First-principles data

(201)-oriented Ti<sub>3</sub>Ge<sub>2</sub> surface [P4/mbm, #127]; DFT-r2SCAN; work function φ 4.39 eV
HfZrN2 [R-3m], compare: structure; RPBE; RPBE equilibrium volume 12.15 A^3/atom; RPBE enthalpy of formation ΔH<sub>f</sub> at 0 K -1.516 eV atom⁻¹
TbReB<sub>4</sub> [Pbam, #55]; DFT-r2SCAN; density 10.34 g/cc; energy relative to the most stable decomposition products -25 meV per atom; density of states at the Fermi energy 0.25 per eV per atom
Ge<sub>2</sub>TeSe [Pm, #6]; HSE06 with spin-orbit coupling; energy gap E<sub>g</sub> from the HSE06 hybrid functional with spin–orbit interaction 0.09 eV; VB-edge spin splitting Δ<sub>v</sub> from HSE06 173 meV; HSE06 spin splitting at the conduction band minimum 7 meV; linear-in-k spin-splitting parameter of the conduction band edge from HSE06 0.55 eV Å; HSE06 Rashba fraction of the CBM spin texture 88 %; proportion of conduction band edge spin polarization along one axis, HSE06 hybrid functional 82 %
CuP<sub>2</sub> (copper diphosphide) [P2<sub>1</sub>/c, #14]; the study of doping limits (r2SCAN+rVV10, against HSE06's band edges); n-type doping limit below the conduction band minimum 0.11 eV; p-type Fermi-level pinning energy above the valence-band maximum -0.88 eV; lower of the two doping limits, each measured into the gap from its band edge -0.88 eV
D03 Fe<sub>3</sub>Ga; DFT-r2SCAN; heat of formation -0.06 eV atom⁻¹
(2-1-12)-oriented Hf<sub>6</sub>CN<sub>2</sub> surface [P-31m, #162]; DFT-r2SCAN; work function φ 3.18 eV
In<sub>10</sub>Si<sub>2</sub>O<sub>19</sub> [Pm, #6]; DFT-r2SCAN; elastic shear modulus 31 GPa; modulus of elasticity in tension 84 GPa
TlHo<sub>5</sub>Te<sub>4</sub> [I4/m, #87]; r2SCAN+rVV10 (remark: 4f moments left out); net magnetization 0.00 μ_B/atom
ScGa<sub>3</sub>N<sub>4</sub> [Cm, #8]; DFT-HSE06; calculated lowest direct bandgap 3.46 eV; bandgap calculated with spin–orbit coupling (SOC) 3.40 eV; density 5.31 g/cc; energy relative to the most stable decomposition products 133 meV per atom
monoclinic strontium aluminate, interstitial Mg atom (Mg<sub>i</sub>); the study of a defect (r2SCAN, against HSE06's band edges); energy of formation of the defect with the Fermi energy at the gap centre, in the growth limit that favours it -1.27 eV; formation energy of the interstitial with the Fermi level at midgap, referenced to the pure element -1.64 eV
Sc<sub>32</sub>ZnSb<sub>31</sub> [Im-3m, #229], spin-unpolarized; DFT-r2SCAN; density 5.79 g/cc; cohesive energy of the solid 3.94 eV atom⁻¹; density of states at the Fermi energy 0.876 per eV per atom